Fe₂PtNi [Pmmm], +1.5% isotropic strain within the (010) plane by DFT (PBEsol) -> density of electronic states g(E) within roughly 0.2 eV on either side of the Fermi level 0.658 states/eV per atom, ⟨v_F⟩ 3.907 10⁵ m/s, spin polarization ratio near the Fermi energy -47.45 %, maximum local spin moment 2.701 μ_B, E_strain 5.332 meV per atom, average in-plane stress (σ_xx + σ_yy)/2 (tensile > 0) 4.340 GPa
C40 VSi2 [P6422], -4.5% uniaxial strain along [11-20] by DFT-LDA -> density of electronic states g(E) within roughly 0.2 eV on either side of the Fermi level 0.583 states/eV per atom
HfWNb2Si4 [Pmmm], at 20 GPa by r2SCAN meta-GGA -> density of electronic states g(E) within roughly 0.2 eV on either side of the Fermi level 0.444 states/eV per atom
ZrSeTe [P3m1] by PBE+D3(BJ) (remark: doubtful) -> density of electronic states g(E) within roughly 0.2 eV on either side of the Fermi level 0.266 states/eV per atom
Ru₃Ni [Pmmm] by DFT-LDA -> density of electronic states g(E) within roughly 0.2 eV on either side of the Fermi level 1.203 states/eV per atom, ⟨v_F⟩ 3.796 10⁵ m/s
Mn₂FePtNi₄ [Pmm2] by DFT (PBEsol) -> density of electronic states g(E) within roughly 0.2 eV on either side of the Fermi level 1.186 states/eV per atom, spin polarization ratio near the Fermi energy 20.86 %, maximum local spin moment 3.118 μ_B
MgSiS3, sheet by r2SCAN meta-GGA -> density of electronic states g(E) within roughly 0.2 eV on either side of the Fermi level 0.321 states/eV per atom
cadmium silicon arsenide (CdSiAs₂) [P3m1], under an applied pressure of 1 GPa by r2SCAN meta-GGA -> density of electronic states g(E) within roughly 0.2 eV on either side of the Fermi level 0.330 states/eV per atom, ⟨v_F⟩ 3.977 10⁵ m/s